Calculated properties

Cs6GaSb3 (space group P21/m)
functional: an optimally tuned hybrid (PBE-based, with a spin-orbit correction)
calculated difference between the minimum direct gap and the fundamental gap with the optimally tuned hybrid functional: 0.13 eV